DFT results

We ran rev-vdW-DF2 on Me-amd adsorbed on Ru(10-15) precovered with 23.6 B per nm² (1.69 nm² cell, Me-amd: N,N'-dimethylacetamidinate) (remark: the search may have missed a lower arrangement of the layer) and found that its net Bader charge on the adsorbate is -0.73 e, its work function change on adsorption is -1.22 eV and its highest harmonic wavenumber of the adsorbate is 3077 cm-1.

When O-site N paired with Mg-site Ti in B1 magnesium oxide (charge -1, spin 1, about C2 symmetry, nucleus: O with 6 Mg at 2.06 to 2.14 Å, 4.71 Å from the atom with the most spin, mean of 2 alike) is calculated with HSE, the principal ¹⁷O hyperfine value (smallest in size) is -0.76 MHz, the principal ¹⁷O hyperfine value (middle in size) is -0.79 MHz, the principal ¹⁷O hyperfine value (largest in size) is -1.24 MHz and the core-polarization part of the isotropic ¹⁷O hyperfine coupling is 0.03 MHz.

We ran r2SCAN ΔSCF on r2SCAN+rVV10 geometries on an O atom (bonded to C, and to Hf of the surface; accepting an H bond from O) of intact adsorbed acetylacetone (enol) on hydroxylated (-111) surface of monoclinic HfO2 (2.3 terminal OH/nm², 2.3 bridging OH/nm², 2.3 H2O/nm²) (coverage = 0.76/nm2) (remark: its lab check passed, but had no case like this; at best metastable, as a reacted form is lower) and found that its core-level O 1s binding energy (from the vacuum level of the adsorbate-free surface, calibrated to one measured line) is 537.40 eV, its core-level O 1s binding-energy shift (relative to the substrate's own line) is 2.66 eV, its initial-state part of the O 1s shift (relative to the substrate's own line) is 1.88 eV and its final-state (screening) part of the O 1s shift (relative to the substrate's own line) is 0.78 eV.

When Al-site Mo in ordered Ga0.75Al0.25P (P-43m) (ordered alloy) is calculated with DD-RSH-CAM, the distance from the Mo atom to its nearest neighbour, P (charge 0) is 2.36 Å, the displacement of the Mo atom from the lattice site (charge 0) is 0.01 Å, the distance from the Mo atom to its nearest neighbour, P (charge -1) is 2.34 Å and the displacement of the Mo atom from the lattice site (charge -1) is 0.01 Å.

We ran HSE06 on r2SCAN+rVV10 geometries on zinc blende GaN co-doped with 8.33% Sr and 8.33% Si on the cation sites (unstressed, disorder represented by a single Ga40Sr4Si4N48 quasirandom cell) (remark: this method missed its lab check) and found that its theoretical band gap (counting any defect levels) is 2.41 eV.

We ran r2SCAN + transition-state theory with a kT/h prefactor on an unsaturated bond on a Si atom bonded to three other Si atoms, close to the interface of HfO2 on Si(001) (0.6 Å into the Si from interface 1, the upper (001) face of Si against HfO2, total charge 0, reaction: Si-H + HF → Si-F + H2) (remark: one path at one site in one model; not checked against measurements) and found that its log10 of the zero-point-corrected forward rate per second (at 125 °C) is -1.5, its log10 of the zero-point-corrected forward rate per second (at 400 °C) is 4.6, its log10 of the zero-point-corrected reverse rate per second (at 125 °C) is -7.8 and its log10 of the zero-point-corrected reverse rate per second (at 400 °C) is 0.9.

We ran HSE on La-site Si paired with an O interstitial in A-lanthanum oxide (charge +2, spin 1/2, about Cs symmetry, nucleus: O with 4 La at 2.34 to 2.41 Å and 1 O at 2.58 Å, 2.58 Å from the atom with the most spin) and found that its principal ¹⁷O hyperfine value (smallest in size) is -0.24 MHz, its principal ¹⁷O hyperfine value (middle in size) is -0.35 MHz, its principal ¹⁷O hyperfine value (largest in size) is -17.3 MHz and its core-polarization part of the isotropic ¹⁷O hyperfine coupling is 4.57 MHz.

When Al-site Ge paired with a N vacancy defect in w-aluminum nitride (charge -1, spin 1/2, about Cs symmetry, nucleus: Al with 4 N at 1.89 to 1.90 Å, 3.27 Å from the atom with the most spin, mean of 2 alike) is calculated with HSE (remark: this charge is never the stable one; the sign means little, as η is near 1), the quadrupole coupling eQVzz/h of ²⁷Al is -1.91 MHz and the field-gradient asymmetry η is 0.96.